Computed values

Ag2In3 (P4/mbm) was studied in DFT-PBEsol, where its E$_{form}$ equals 0.03 eV atom⁻¹.
Within DFT (r2SCAN), Ga substituting for Ge (site 2 of 2) in SnGe3O8 (C2) (1 in 6) is found to have a substitutional energy of 2.29 eV.
Within PBEsol+SOC, RuAgF6 (R-3) is found to have a largest atomic spin magnetic moment of 1.961 Bohr magnetons and a largest absolute orbital contribution to an atom's magnetic moment of 0.028 Bohr magnetons.
A neutral Ca-on-Al antisite defect in Ca$_2$RhAl$_3$ (R$\bar{3}$m, No. 166) (supercell of 24 atoms) was studied in hybrid DFT (HSE06), where its average DOS within approximately ±0.4 eV of the Fermi level equals 0.404 states/eV per atom.
Within hybrid DFT (HSE06), NdPdGe$_2$ (Cmcm, No. 63) is found to have an average DOS within approximately ±0.4 eV of the Fermi level of 0.321 states/eV per atom, a spin polarization near E$_F$ of 2.30 % and a largest atomic spin magnetic moment of 3.066 Bohr magnetons.
Within DFT-PBEsol, the (100) surface of Ga5As4Sb (I-4m2) (6.1 Å film) is found to have a surface energy of 0.69 J m⁻².
A neutral Pd vacancy defect (site 3 of 5) in NbMnPd$_{14}$ (P4/mmm, No. 123) (32-atom host supercell, chemical potentials taken from the elemental phases) was studied in r²SCAN+rVV10, where its formation energy equals 1.77 eV.
NbRu$_5$ (Cmmm, No. 65) was studied in PET-OMat-S (machine-learned potential), where its lowest zone-center optical phonon frequency (negative if imaginary) equals 102.3 cm^-1.